Simulation summary

Formula	Space group	System	Functional	Total spin magnetic moment of the cell [μB]	Maximum spin magnetic moment on a single atom [μB]
β-vanadium pentoxide	P2_1/m, No. 11	Gd(V) (9-fold site), on 1 of 8 sublattice sites	r2SCAN+D3(BJ)	7	6.913